Simulation summary

LAK on r²SCAN geometries gives a hydroxyl's H at interstitial H (charge -1; with two electrons trapped on metals) in InGaZnO4 (amorphous, low density, 5.53 g/cm³) (remark: such values missed their lab check, which had only other elements; a learned potential made the glass; some sites may ionize in a larger cell; some sites aren't minima in HSE06; most sites include a lasting rearrangement of the glass; most sites are probably less stable than at charge +1) a size of the quadrupole coupling C_Q of ²H (mean over the 3 sites where its O is bonded to 3 In) of 0.256 MHz, a magnitude of the ²H NQCC C_Q, 4-site average for O–H groups bound through O to 1 In and 1 Ga of 0.216 MHz, a size of the quadrupole coupling C_Q of ²H (mean over the 3 sites where its O is bonded to 1 In, 1 Ga and 1 Zn) of 0.256 MHz and a magnitude of the ²H NQCC C_Q, 3-site average for O–H groups bound through O to 1 In and 1 Zn of 0.264 MHz.